- Al₂Ga₄N₃As₃ in P3m1, no. 156, -3% biaxial strain parallel to (0001), zero out-of-plane strain: r2SCAN meta-GGA average nearest-neighbour interatomic distance 2.073 Å, shortest Ga nearest-neighbour distance 1.934 Å, longest Ga bond length in the first coordination shell 2.366 Å
- Heusler MgNi2In in Fm-3m, +1.5% biaxial strain in the (001) plane, other dimensions held: DFT (PBE) average nearest-neighbour interatomic distance 2.706 Å, shortest In nearest-neighbour distance 2.706 Å, longest In bond length in the first coordination shell 2.706 Å
- ZrMoS4, sheet, +2% biaxial strain in its plane: DFT (PBEsol) average nearest-neighbour interatomic distance 2.449 Å, out-of-plane distance between the outermost atoms 3.130 Å, shortest Zr nearest-neighbour distance 2.532 Å, longest Zr bond length in the first coordination shell 2.619 Å
- Ge2SSe, sheet: DFT (PBEsol) average nearest-neighbour interatomic distance 2.418 Å, out-of-plane distance between the outermost atoms 2.538 Å, lattice parameter along the a axis 3.907 Å, mean radius of the first coordination shell around the germanium site 2.648 Å
- scandium tantalate (ScTaO₄) in P4̄m2, no. 115, in the unit cell of YTaO₄: DFT (PBEsol) average nearest-neighbour interatomic distance 2.030 Å, avg. NN distance at the Sc site (4 neighbors) 2.075 Å
- Ge₂N₂O in Cmc2₁, no. 36, +1% biaxial strain parallel to (001), zero out-of-plane strain: DFT (PBEsol) average nearest-neighbour interatomic distance 1.794 Å, shortest O nearest-neighbour distance 1.771 Å, longest O bond length in the first coordination shell 1.771 Å
- NbTaN₂ in P6̄, no. 174, -1.5% biaxial strain parallel to (0001), zero out-of-plane strain: DFT (PBEsol) average nearest-neighbour interatomic distance 2.055 Å, shortest Nb nearest-neighbour distance 2.020 Å, longest Nb bond length in the first coordination shell 2.145 Å
- TaNbRu2Co2 in Imm2, -1.5% uniaxial strain along [010], other dimensions held: r2SCAN meta-GGA average nearest-neighbour interatomic distance 2.556 Å, shortest Ta nearest-neighbour distance 2.827 Å, longest Ta bond length in the first coordination shell 2.997 Å
- Hf₃ZrSi₈ in Cm, no. 8, in the unit cell of ZrTi₃Si₈: DFT (PBEsol) average nearest-neighbour interatomic distance 2.501 Å, avg. NN distance at the Hf site (10 neighbors) 2.681 Å
- Al₃TaTi₂ in Pmmm, no. 47, +3% biaxial strain parallel to (100), zero out-of-plane strain: DFT (PBEsol) average nearest-neighbour interatomic distance 2.810 Å, shortest Ta nearest-neighbour distance 2.810 Å, longest Ta bond length in the first coordination shell 2.897 Å
- GaScO₃ in I4/mcm, no. 140, in the unit cell of ScAlO₃: DFT (PBEsol) average nearest-neighbour interatomic distance 1.909 Å, avg. NN distance at the Ga site (6 neighbors) 1.869 Å
- MoNbS₄ in P6̄m2, no. 187, uniaxial [112̄0] strain of +1.5%, laterally clamped: PBE+D3(BJ) average nearest-neighbour interatomic distance 2.431 Å, shortest Nb nearest-neighbour distance 2.449 Å, longest Nb bond length in the first coordination shell 2.456 Å
- PbSnI6 in R3, +0.75% shear strain between [1-100] and [0001]: PBE+D3(BJ) average nearest-neighbour interatomic distance 2.946 Å, shortest Sn nearest-neighbour distance 2.904 Å, longest Sn bond length in the first coordination shell 2.920 Å
- VInO₃ in Pnma, no. 62, in the unit cell of InCrO₃: DFT (PBEsol) average nearest-neighbour interatomic distance 2.006 Å, avg. NN distance at the V site (6 neighbors) 1.981 Å
- CdSeMoO₆, isolated sheet: r2SCAN meta-GGA average nearest-neighbour interatomic distance 1.805 Å, out-of-plane distance between the outermost atoms 7.838 Å, lattice parameter along the a axis 5.185 Å, avg. NN distance at the Se site (4 neighbors) 1.885 Å
- GaAl₃O₆ in R3̄, no. 148, +2% biaxial strain parallel to (0001), zero out-of-plane strain: DFT (PBEsol) average nearest-neighbour interatomic distance 1.897 Å, shortest Al nearest-neighbour distance 1.881 Å, longest Al bond length in the first coordination shell 2.016 Å
- CoNiGeSi in P4mm, on the lattice of PtNiGeSi: DFT (PBEsol) average nearest-neighbour interatomic distance 2.440 Å, avg. NN distance at the Co site (6 neighbors) 2.473 Å
- tungsten monosulfide (WS) in P6̄m2, no. 187, in the unit cell of NbS: r2SCAN meta-GGA average nearest-neighbour interatomic distance 2.524 Å, avg. NN distance at the W site (6 neighbors) 2.524 Å
- Pt3NiSi4 in Pm, +2% biaxial strain in the (001) plane, other dimensions held: DFT (PBEsol) average nearest-neighbour interatomic distance 2.390 Å, shortest Ni nearest-neighbour distance 2.363 Å, longest Ni bond length in the first coordination shell 2.866 Å
- Cd₃STe₂ in I4̄m2, no. 119, +2% biaxial strain parallel to (100), zero out-of-plane strain: DFT (PBE) average nearest-neighbour interatomic distance 2.760 Å, shortest S nearest-neighbour distance 2.653 Å, longest S bond length in the first coordination shell 2.672 Å
- Ge3ZrO8 in Amm2, on the lattice of Hf3ZrO8: DFT (PBE) average nearest-neighbour interatomic distance 1.936 Å, avg. NN distance at the Ge site (4 neighbors) 1.952 Å
- NiCuAl2 in P2/m, +1% biaxial strain in the (001) plane, other dimensions held: DFT (PBEsol) average nearest-neighbour interatomic distance 2.532 Å, shortest Cu nearest-neighbour distance 2.532 Å, longest Cu bond length in the first coordination shell 2.737 Å
- VC2 in P6/mmm, on the lattice of VB2: DFT (PBE) average nearest-neighbour interatomic distance 1.922 Å, avg. NN distance at the C site (3 neighbors) 1.731 Å
- WMo3N4 in C2/m, +1.5% biaxial strain in the (001) plane, other dimensions held: DFT (PBE) average nearest-neighbour interatomic distance 2.191 Å, shortest Mo nearest-neighbour distance 2.192 Å, longest Mo bond length in the first coordination shell 2.219 Å